Crystal  System  Theory  Remark  Result
Al2O3 on Ge(001)  Al atom (bonded to 5 O at 1.77 to 2.07 Å; 3.6 Å from the defect's centre; 4.4 Å into the amorphous Al2O3 from the interface) at an O vacancy (charge 0; 3.5 Å into the amorphous Al2O3 from the interface) in a stack  PBEsol ΔSCF on HSE06 geometries  atoms' shifts narrowly missed their lab check; one small model of the interface; the frozen core made Al's shifts 12% off in test molecules  Al 2p core-level shift with respect to the mean binding energy in the interior of a-Al₂O₃ without the defect -0.47 eV; initial-state contribution to the Al 2p core-level shift relative to the mean line position inside defect-free amorphous Al₂O₃ -0.36 eV; screening contribution to the Al 2p binding-energy shift with respect to the average inside the a-Al₂O₃ without the defect -0.11 eV
amorphous Ga-Zn oxide (Ga:Zn = 5:1)  O atom (bonded to 2 Ga and 1 Zn at 1.79 to 2.00 Å), defect-free, quenched sample 8  r2SCAN  such values missed their lab check; a learned potential made the glass  ¹⁷O C_Q 5.67 MHz; quadrupole asymmetry parameter η 0.43
Hf_i in amorphous Ta₃₉Al₁₄N₄₇  relaxed from the largest voids, mean over sites  PBEsol on r2SCAN geometries  the same calculation in r2SCAN missed its lab check; a learned potential made the glass; single hops understate the barrier to diffusion  energy barrier of the most facile single hop 2.17 eV; solution energy at the saddle point of the lowest-barrier hop, relative to bulk Hf 1.82 eV
amorphous SiOCN with 11 at.% H (Si₄₀O₄₀N₁₈C₁₀H₁₄ model)  reaction Si-N + H2S → Si-SH + H-N of one molecule with one Si-N bond, at one 1.81 Å bond picked as typical, with the attacked Si bonded to 2 O and 2 N, and the leaving N to 3 Si at angles of 106° and 127° to the bond  r2SCAN+rVV10  this method missed its lab check on reaction energies; the glass is a bond-switching model  product-state energy with the free molecule plus empty glass as the zero of energy (negative = more stable) 1.27 eV
m-HfO₂  pair made of H at an interstitial site and a W-for-Hf substitution, charge +1, spin 1, about C1 symmetry, nucleus: O with 1 W at 2.12 Å and 3 Hf at 2.15 to 2.27 Å, 2.12 Å from the atom with the most spin  r2SCAN on HSE06 geometries  -  eQV_zz/h at the ¹⁷O nucleus -1.88 MHz; spin density integrated over the atom's Voronoi cell 0.061 electrons
hydroxylated m-ZrO₂(1̄11) slab with 4.5 bridge-bonded OH per nm² of surface  Zr atom (bonded to 4 N, and to 2 O of the surface) of intact adsorbed Zr(NMe2)4, coverage 0.75 per nm²  r2SCAN+rVV10  a bond of the surface opens  min. Zr-N bond distance 2.07 Å; longest Zr–N bond 2.34 Å; minimum Zr–O bond distance to the substrate 2.19 Å; d_max(Zr–O) to the surface 2.24 Å; height relative to the topmost heavy atom of the surface before adsorption 1.4 Å
ferroelectric o-phase (Pca21) Hf₀.₅Zr₀.₅O₂ (001) layer between two grounded Ti-terminated TiN (111) contacts  8 cation planes thick, ordered alloy, rock-salt TiN strained to fit the film, single domain, polarization counted from cubic fluorite, with Ga in place of all the outermost cations and 1/2 O removed for each outermost cation at its top interface, at the top electrode  LDA on r2SCAN+rVV10 geometries  the same calculation in r2SCAN+rVV10 missed its lab check; an interface reacted; includes any change in the interface's bonding  n-type Schottky barrier for P away from the electrode relative to P toward it 0.56 eV
a-Ga₂O₃  one Ne atom, at one cell's bottleneck, in a ring of 5 Ga and 5 O atoms, centred 1.52 Å from the nearest atom of the undisturbed glass, closest contact Ne to O 2.22 Å  r2SCAN+rVV10  not checked against measurements; a learned potential made the glass; bonds of the glass change  ETS − E_gas for permeation (TS: highest point of the easiest path through the glass, gas: free-gas reference state) 2.30 eV; overall diffusion barrier along the optimal minimum-energy path (MEP) through the glass, referenced to the lowest-energy site 2.41 eV; ΔZPE (permeation barrier) 0.04 eV
N at a subsurface interstitial site of the Al/Ir-terminated IrAl(110) surface  the most weakly bound atom of an adsorbed layer of 5.9 N atoms/nm² (3 per cell), with the others left on the surface, most stable site 2.15 to 4.3 Å deep  RPBE on rescaled rev-vdW-DF2 geometries  the same calculation in rev-vdW-DF2 missed its lab check on pure metals; the layer reconstructs the surface, and other reconstructions may be lower; a whole plane shifted sideways, so it may depend on the slab's size; reference state: metastable, as a structure with two adatoms bonded lies lower  ΔE relative to on-surface N 2.35 eV
Cl-capped Si(111) (one Cl per first-layer Si) functionalized with 5.2 F per nm² by displacement of Cl  recoil ejection of SiF from the surface, kick along the outward normal to the group SiF as a whole, which has 3 Si-Si bonds to the surface and whose Si lies 2.06 Å below the highest atom, 1.15 nm² cell at 0 K  HSE06 on r2SCAN geometries  the same calculation in r2SCAN missed its lab check on differences between elements' cohesive energies  ΔE for removal of neutral SiF to infinity (all atoms frozen) 6.24 eV
F⁻-mediated aqueous Si-O bond scission in SiH(CH₃)₂-OSiH₃, modelling a silylated oxide or a low-k film  3 further explicit waters, etchant at 1 mol/L, associative path  ωB97M-V/C-PCM//B3LYP-D4  this method missed its lab check  overall free-energy barrier ΔG‡ (25 °C, largest climb from the reactants or any earlier minimum) 68.9 kJ mol⁻¹; log10 of the per-bond transition state theory rate in s⁻¹ at 25 °C in 1 M etchant 0.7
hexagonal La₂O₃  pair made of a Si-for-La substitution and a N-for-O substitution, in its lowest form at each charge  HSE06  its two charges lie on unlike sites or axes; not checked against measurements  (0/-2) charge transition level above the VBM at -1.5% hydrostatic volume change 4.839 eV; (0/-2) charge transition level above the VBM at +1.5% hydrostatic volume change 4.737 eV; ε(0/-2) − E_VBM at -2% biaxial (001) strain 5.021 eV; ε(0/-2) − E_VBM at +2% biaxial (001) strain 4.459 eV; (0/-2) charge transition level above the VBM at -1% strain under uniaxial stress along [100], most favorable defect orientation 4.768 eV; (0/-2) charge transition level above the VBM at +1% strain under uniaxial stress along [100], most favorable defect orientation 4.745 eV
product complex for the gas-phase protonolysis reaction RuF₅ + H₂O₂ → Ru(OOH)F₄ + HF  quartet  PW6B95-D3(BJ)//ωB97X-D3(BJ)  not checked against measurements  ΔH_298 with respect to the isolated reactants -124.1 kJ mol⁻¹
RP-type layered perovskite Ba₄Hf₃O₁₀  (001) film at -2% biaxial strain, space group Cmce, the ideal Ruddlesden-Popper cell's axes a ≤ b, single domain at 0 K and fixed strain  r2SCAN+rVV10 with PBEsol's Born charges and ε∞  not checked against measurements  effective dielectric constant perpendicular to the film plane over a ±1 MV/cm field range 27.2; through-thickness polarization induced by a 1 MV/cm field 2.32 μC cm⁻²; energy-storage density W at 1 MV/cm normal to the film 1.16 J/cm³
alpha-GaN  pair made of a P-for-N substitution and a Mn-for-Ga substitution, charge +1, spin 3/2, about Cs symmetry, nucleus: P with 1 Mn at 2.21 Å and 3 Ga at 2.25 to 2.26 Å, part of the defect, 2.21 Å from the atom with the most spin  HSE06  -  spin density integrated over the atom's Voronoi cell -0.178 electrons; spin-up minus spin-down s occupation in the atom's PAW sphere -0.010 electrons; PAW-sphere p spin population of the atom -0.127 electrons; d contribution to the site's PAW-sphere spin magnetisation 0.010 electrons
Pca2₁ Hf₀.₇₅Zr₀.₂₅O₂ with 6.25% Ca on cation sites, compensated by vacancies on 3.12% of O sites  stress-free, one quasi-random Hf23Zr7Ca2O62 cell, uniform polarization reversal through the tetragonal structure  r2SCAN  the same calculation in r2SCAN+rVV10 missed its lab check; the tetragonal structure is distorted; real films switch at far lower fields  forward-switching intrinsic Ec, from the steepest gradient of the energy–polarization path 13.6 MV/cm; intrinsic coercive field from max. dE/dP along the path, backward switching 9.6 MV/cm